First-principles data

Si3Sn in Pmma, (100) surface plane, 4.0 Å thick hydrogen-passivated film; GGA-PBE; E_vac − E_VBM: 4.84 eV
MoSSe in Cm, two-dimensional structure, 2 layers thick; LDA (remark: doubtful); E_vac − E_VBM: 5.04 eV
zinc-blende CdO, (110) surface plane, film thickness 7.3 Å; GGA-PBE; E_vac − E_VBM: 5.73 eV
γ-GaSe in R3m, two-dimensional structure, 2 layers thick; r2SCAN+rVV10; E_vac − E_VBM: 5.73 eV [measured: GaSe (phase not stated): ionisation energy 5.4 eV]
Ga2PSb in P3m1, (11-20) surface plane, film thickness 8.1 Å; GGA-PBE; E_vac − E_VBM: 4.80 eV
BrIPb in P3m1, two-dimensional structure, 3 layers thick; HSE06@PBE (remark: doubtful); E_vac − E_VBM: 6.61 eV
Ga2SeTe in P-3m1, two-dimensional structure, 1 monolayer; HSE06@PBE (remark: doubtful); E_vac − E_VBM: 5.80 eV
Hg2Te3Zn in Imm2, (010) surface plane, film thickness 13.8 Å; PBE+D3; E_vac − E_VBM: 4.96 eV
Ga2Te2ClI in P2/m, sheet, 3 layers; HSE06@PBE (remark: doubtful); E_vac − E_VBM: 6.55 eV
BiSbTe3 in R-3m, sheet, 2 layers; LDA; E_vac − E_VBM: 5.02 eV
AlGaO3 in R-3, (0001) surface plane, film thickness 13.3 Å; LDA; E_vac − E_VBM: 7.03 eV
GeSe2 in I-42d, (110) surface plane, film thickness 12.8 Å; GGA-PBE; E_vac − E_VBM: 6.12 eV
GeSnTe2 in C2/m, (11-20) surface plane, film thickness 4.3 Å; GGA-PBEsol; E_vac − E_VBM: 4.40 eV
KBiS2 in R-3m, (11-20) surface, 4.2 Å film; WC; E_vac − E_VBM: 4.45 eV
h-BN-type MgO, (11-20) surface plane, film thickness 10.5 Å; GGA-PBEsol; E_vac − E_VBM: 5.29 eV [measured: MgO (Fm-3m): ionisation energy 6.7 eV (MIES)]
BrGaS in Pmmn, two-dimensional structure, 2 layers thick; r²SCAN; E_vac − E_VBM: 6.73 eV